{"formula": "As(OEt)3 adsorbed on α-cristobalite SiO2(101) with 4.9 single silanols per nm²", "case": "coverage 0.61 per nm², intact", "xc": "r2SCAN+rVV10", "remark": "this method missed its lab check", "adsorption energy (negative if bound) [eV]": -1.17}